DFT results

Formula & Case & Functional & Remark & Result \\
\hline
fluorine incorporated in place of oxygen in an amorphous oxide of In, Ga and Zn in the atomic ratio 10:1:1 & mean over sites & HSE06 + transition-state theory with r²SCAN prefactors & a learned potential made the glass; not checked against measurements; a lower hop is often missed; one hop doesn't show how mobile it is & decimal logarithm of the per-second rate for F hopping to another site over the lowest barrier, charge +1, at 100 °C -10.1; decimal logarithm of the per-second rate for F hopping to another site over the lowest barrier, charge +1, at 250 °C -3.4; decimal logarithm of the per-second rate for F hopping to another site over the lowest barrier, charge +1, at 400 °C 0.4 \\
an O vacancy holding one H in amorphous InGaZnO4 (cooled at 270 K/ps) & mean over sites & r²SCAN + transition-state theory & a learned potential made the glass; not checked against measurements; in r2SCAN it would probably ionise first at some sites & log10(k/s⁻¹) of the lowest-barrier metal-to-metal H hop at 250 °C, q = +1 0.1 \\
interstitial H in amorphous In-W oxide (In:W = 5:1) & mean over sites & HISS + transition-state theory with r²SCAN prefactors & a learned potential made the glass; not checked against measurements; in r2SCAN it would probably ionise first at some sites & log10(k/s⁻¹) of the lowest-barrier metal-to-metal H hop at 100 °C, q = -1 3.5; log10(k/s⁻¹) of the lowest-barrier metal-to-metal H hop at 250 °C, q = -1 6.2; log10(k/s⁻¹) of the lowest-barrier metal-to-metal H hop at 400 °C, q = -1 7.6 \\